Calculated properties

[r2SCAN+SOC] Sc2N [P63mc, no. 186]: volume = 16.1 Å³/atom
[PBEsol] Mg2ZnN2 [I4/mmm, no. 139], under uniaxial strain of -1% in the [100] direction (remark: without LO-TO splitting): highest zone-center phonon = 719 cm-1
[PBEsol] GaAlS3 [R3c, no. 161]: elastic Debye temperature = 447.5 K
[r2SCAN] TiPtCu4 [F-43m, no. 216], +1.5% [110]/[001] shear strain: lowest optical phonon at the zone centre (negative if imaginary) = 77.33 cm⁻¹
[HSE06] Sr3Ti2SnO9 [P-3m1, no. 164]: calculated band gap = 4.19 eV
[r2SCAN] PbRuTeO6 [P312, no. 149]: formation energy = -1.19 eV/atom
[r2SCAN] CaSnAs2O8 [C2/m, no. 12]: formation energy = -1.88 eV/atom
[r2SCAN] CsMgSbBr6 [P312, no. 149], at a pressure of 1.5 GPa (remark: doubtful: two programs disagree under PBEsol): lattice constant a = 7.090 Å, lattice constant c = 7.450 Å
[PBEsol] Sn3AuN [Pm-3m, no. 221] (remark: doubtful): density of states within about 0.2 eV of the Fermi level = 0.694 states/eV per atom
[PET-MAD-S 1.6+D3(BJ) (machine-learned potential)] Zr3S2Se4 [P-3m1], +2% biaxial strain in the (0001) plane (remark: without LO-TO splitting): highest zone-center phonon = 307 cm-1
[MACE-MPA-0 (machine-learned potential)] Ba2CuNiGe6 [Amm2], at 4 GPa: volume = 20.2 Å³/atom
[HSE06] SrCuO6I [P312], +1.5% uniaxial strain along [1-100], other dimensions held (remark: without LO-TO splitting): highest zone-center phonon = 727 cm-1
[r2SCAN] K2CuIrH6 [P-3m1, no. 164]: formation energy = -0.35 eV/atom
[HSE06] Na2Al2OSe3 [C2, no. 5]: electron effective mass = 0.26 m_e
[PBEsol] ZnCd4S2Se3 [R3m, no. 160], +2% (0001) biaxial strain: volume = 26.2 Å³/atom
[r2SCAN+D3(BJ)] HfSn3S3Se5 [P3m1], +0.5% uniaxial strain along [11-20]: energy relative to the unstrained cell = 0.220 meV/atom, uniaxial stress, positive in tension = 0.562 GPa